compound	space group	case	method	remark	result
adsorbed NiF₂ on Ni–Si-terminated NiSi(010) (lattice constants ordered b < a < c)	-	-	detailed balance with unit sticking on optB88-vdW//rev-vdW-DF2	the same calculation in rev-vdW-DF2 missed its lab check on binding energies; some starts fell apart, so it may be short-lived	log10 of the rate constant for desorption in s⁻¹ at 200 °C -17.5; log10 of the rate constant for desorption in s⁻¹ at 300 °C -11.6; log10 of the rate constant for desorption in s⁻¹ at 400 °C -7.4
amorphous InGaZnO₄ cooled from the melt at 3 K/ps	-	In atom (bonded to 5 O; to 6 O without the defect; 2.42 Å from the defect) at an O vacancy (charge 0; the missing O was bonded to 2 In and 1 Ga; nearest metals Ga at 1.5 Å, In at 1.8 Å, In at 2.4 Å, Zn at 3.2 Å and Zn at 3.2 Å)	HSE06 on r2SCAN geometries	such values missed their lab check, which had only other elements; a learned potential made the glass	¹¹⁵In quadrupole coupling C_Q (eQV_zz/h) 382 MHz
F in place of one Si atom 4.5 Å below the Mo/Si-terminated tetragonal MoSi2(110) surface	-	-	rev-vdW-DF2	-	height h of F above the top atoms of the bare surface -4.53 Å; displacement Δr of F from its nominal lattice site 0.49 Å; shortest d(F–Mo) 2.18 Å; shortest d(F–Si) 2.49 Å; net Bader charge of F -0.77 e; maximum displacement of the host atoms 0.10 Å
a shorted capacitor of polar (Pca21) HfO2 (001) between V(110) electrodes	-	8 cation planes thick, bcc V strained to fit the film, abrupt single-domain model, polarization counted from cubic fluorite	PBEsol on r2SCAN+rVV10 geometries	the same calculation in HSE06 missed its lab check	Schottky barrier for electrons ΦBn (P away from the contact) 1.15 eV; n-type Schottky barrier with polarisation pointing towards the interface 0.87 eV; hole Schottky barrier height with polarization pointing away from the interface 3.21 eV; p-type SBH (polarization into the interface) 3.49 eV
CH₂C(O)CHC(O)CHO* dissociation to CH₂C(O)CHC(O)CO* + H* at the (111) surface of copper	-	-	rev-vdW-DF2	-	C-H bond length in the transition state (breaking bond) 1.74 Å; abs(ν_imag) at the TS, rigid slab 610 cm^-1; net Bader charge of the adsorbate at the transition state -1.23 e; zero-point vibrational energy correction to the forward reaction barrier -0.17 eV
amorphous Al₂O₃ with 7.2 OH/nm²	-	reaction C4H11O3Si* + H* → Si(nBu)(OH)3 at a full inhibitor layer of butyltrihydroxysilane (bound by Si(nBu)(OH)3 + OH* → SiC4H11O3* + H2O; 3.6 per nm²), 1.11 nm² cell	optB88-vdW//r2SCAN+rVV10	r2SCAN+rVV10 missed its lab check on layers' densities and losses; one patch of a glass that a learned potential made; the slab has a lower form	reaction barrier 0.98 eV; E_rxn, adsorbed final state 0.84 eV; ΔE_rxn (separated products) 3.04 eV; desorption energy of the gaseous by-product 2.20 eV
gas-phase dissociative ionization e⁻ + Ni(CO)3(NMe3) → Ni(CO)2(NMe3) + CO⁺ + 2 e⁻	-	-	B2GP-PLYP-D3(BJ)//ωB97X-D3(BJ)	not checked against measurements	Eth (thermochemical, 0 K) 15.61 eV
clean Co(0001)	-	surface Co atom (bonded to 9 Co, and to 2 F of the adsorbate; 0.2 Å above the adsorbate-free surface's top heavy atom) beside reacted NF3 (split into N (on Co) and 3 × F (on Co)), coverage 1.19 per nm²	r2SCAN ΔSCF on r2SCAN+rVV10 geometries	its lab check passed, but had no case like this; its calibration, in a metal, may not carry over; other products may be lower; about the mean of a spin-split line	BE(Co 2p3/2) relative to the Fermi edge with single-line experimental calibration 778.29 eV
amorphous SiO₂ with 4.1 OH/nm²	-	band of the C-C stretch of CH bonded to two C and Hf (mixed with the skeletal bend at Hf bonded to five C, two N and O; the lower in wavenumber of 2 such; one mode per cell) at the reacting site before the step O-H* + O-Hf(C5H5)(NMe2)2* → (O)2Hf(C5H5)(NMe2)* + HNMe2 (earlier: HfCp(NMe2)3 binds at O-H and loses NMe2 as HNMe2), 1.5 nm² cell	GGA-PBEsol	such values missed their lab check in r2SCAN+rVV10; one small patch, and a learned potential made the glass	harmonic frequency 1135 cm^-1
a-In–Ga–Zn–O with cation ratio In:Ga:Zn = 2:2:1	-	O atom (bonded to 1 In and 2 Ga; 3.98 Å from the defect) at interstitial H (charge -1; as a hydroxyl; nearest metals Zn at 2.5 Å, Ga at 2.5 Å, In at 2.8 Å, Zn at 2.8 Å and In at 3.0 Å)	LAK on r2SCAN geometries	such values missed their lab check; a learned potential made the glass; metals trap two of the electrons, and in HSE06 such forms are almost never as stable as charge +1	C_Q (e²qQ/h) of ¹⁷O 4.49 MHz
a-In–Ga–Zn–O with cation ratio In:Ga:Zn = 1:2:1	-	O atom (neighbours Ga at 1.84 Å (which has 4 O), Ga at 1.92 Å (4 O), Zn at 2.02 Å (4 O); 2.56 Å from the defect) at interstitial H (charge 0; as H on metal; nearest metals Zn at 1.7 Å, Ga at 2.5 Å, Ga at 2.8 Å, Ga at 2.9 Å and In at 2.9 Å)	LAK on r2SCAN geometries	a learned potential made the glass; this form is never the stable one in HSE06	s-channel spin population in the atom's projector augmented-wave sphere 0.003 electrons; p-orbital spin population in the atom's PAW sphere 0.054 electrons
a-GaZnO (Ga:Zn = 5:1)	-	12 Zn atoms, defect-free, quenched sample 1	r2SCAN with semicore states	such values missed their lab check; a learned potential made the glass	overall mean magnitude of the ⁶⁷Zn NMR quadrupolar coupling C_Q 22.2 MHz; average magnitude of C_Q(⁶⁷Zn) for the 7 Zn atoms bonded to 4 O 24.5 MHz; average magnitude of C_Q(⁶⁷Zn) for the 5 Zn atoms bonded to 5 O 18.9 MHz
the gas-phase dissociative electron attachment e⁻ + Si(vinyl)Cl2 → Si(vinyl)Cl + Cl⁻	-	-	PBE0-D3(BJ)//ωB97X-D3(BJ)	not checked against measurements	Eth (thermochemical, 0 K) -0.12 eV
rutile SnO₂	-	W interstitial defect	DD-RSH-CAM	a lower state may be missing; spin-orbit coupling matters here, and is left out; less sure for a partly filled d or f shell; an unsure finite-size correction; a charge may not be stable; the host's gap may be too wide; the guest may have taken a host atom's site; this method missed its lab check	(+5/+6) level relative to the valence band maximum 1.94 eV; (+5/+6) level's depth below the conduction band minimum 2.20 eV
4H-SiC	P63mc	Si on C's site next to interstitial O, 4H polytype, charge -2, Cs symmetry	RPBE at r2SCAN's lattice	-	average O–Si bond length over 2 bonds to the defect O 1.769 Å
amorphous Ga2O3	-	Ga atom (bonded to 4 O; to 6 O without the defect; 2.93 Å from the defect) at interstitial H (charge +1; as a hydroxyl; nearest metals Ga at 2.5 Å, Ga at 2.6 Å, Ga at 2.9 Å, Ga at 3.0 Å and Ga at 3.3 Å)	r²SCAN	not checked against measurements; a learned potential made the glass; without the cell's charged background, about 0.2 eV higher per unit of positive charge; with the core hole its sign may differ	ΔEB(Ga 1s, initial state) with respect to the pristine-film Ga average -0.12 eV; Ga 1s binding energy shift in the initial-state approximation, relative to the same atom without the defect 0.37 eV
gaseous AuMe(CO)	-	name: carbonyl(methyl)gold	ωB97M-V//ωB97X-D3(BJ)	-	contribution of carbon 2p atomic orbitals to the molecular orbital holding the excess electron in the relaxed anion 61 %; contribution of oxygen 2p atomic orbitals to the molecular orbital holding the excess electron in the relaxed anion 23 %; fraction of the excess-electron orbital not spanned by the occupied free-atom shells at the anion equilibrium geometry 7 %; rms radius of the added electron's orbital at the anion equilibrium geometry 2.0 Å
RuAl(110), terrace coverage 6.0 Cl/nm²	-	etch step *AlCl + *Cl → AlCl2(g) (the Al is an adatom, and takes Cl from the terrace), 1.00 nm² cell	r2SCAN+rVV10	its electronic state is in doubt; r2SCAN+rVV10's magnetism here may be an artefact	ZPVE correction to the reaction barrier -0.02 eV
reaction MoCp(CO)(NO)* → MoCp(NO)* + CO* on Mo(111)	-	-	harmonic transition-state theory on r2SCAN+rVV10//rev-vdW-DF2	the same calculation in rev-vdW-DF2 missed its lab check on barriers; a reactant or product has no intact minimum; further bonds break past the saddle	log10 of the rate constant of the forward reaction in s⁻¹ at 200 °C 12.9; log10 of the rate constant of the forward reaction in s⁻¹ at 300 °C 12.8; log10 of the rate constant of the forward reaction in s⁻¹ at 400 °C 12.7
ClF3 adsorbed on TiN(111), with a full layer of O in the places of the next N	-	coverage 1.08 per nm², reacted: split into FCl (unbound) and 2 × F (on Ti), 2 Cl-F bonds opened	rev-vdW-DF2	not checked against measurements; an idealized termination; other products may be lower	reactive adsorption energy relative to the gas-phase molecule (negative = exothermic) -6.38 eV
gas-phase reaction TaCpCl4 → TaCl4 + Cp	-	-	a collision-limit estimate on ωB97M-V//PBE0-D3(BJ)	not checked against measurements	log10 of an upper bound on the high-pressure rate constant in s⁻¹ at 200 °C -8.5; log10 of an upper bound on the high-pressure rate constant in s⁻¹ at 300 °C -3.3; log10 of an upper bound on the high-pressure rate constant in s⁻¹ at 400 °C 0.3
AlMe2Cl adsorbed on GaN(10-10), with one NH2 on each top Ga and one H on each top N	-	coverage 1.01 per nm², intact	r2SCAN+rVV10	not checked against measurements; counts from the monomer, though the vapour can be largely dimers	electronic adsorption energy ΔE_ads, exothermic negative -1.99 eV
reaction of H₂O₂ with SiHF-Si in aqueous solution (Si-Si bond oxidation, (100)-like edge of a Si10 cage cluster capped with H)	-	3 further explicit waters, etchant at 1 mol/L, multistep oxidation	ωB97M-V/SMD//B3LYP-D4	this method missed its lab check	ΔEel(separated reactants → reactant complex) -34.3 kJ/mol; electronic energy of TS1 (Si–O bond formation and H transfer) relative to the separated reactants -10.7 kJ/mol; E_elec rel. to isolated reactants (INT, adduct) -11.6 kJ/mol; electronic energy of the second transition state relative to the separated reactants (Si-O forms, Si-Si breaks, O-O breaks and 2 H transfers) 30.5 kJ/mol; electronic energy of the post-reactive complex measured from the reactants at infinite separation -533.4 kJ/mol
atomic Co adsorbed on Co/Si-terminated CoSi(100) precovered with 12.8 Si per nm²	-	1.56 nm² cell	rev-vdW-DF2	this method missed its lab check on clean surfaces; the surface itself rearranges; the layer rearranges into a higher form than its reference, and a lower one may exist	E_form relative to bulk Co -0.25 eV